[PBE+D3(BJ)+SOC] zinc-blende magnesium selenide, (1 1 0) facet, 12.6 Å film: electron affinity = 3.50 eV
[DFT (PBEsol)] MoGeSi (I4mm), (1 0 0) facet, 6.6 Å film (remark: doubtful: it includes the strain energy of another functional's geometry): surface energy = 2.54 J/m²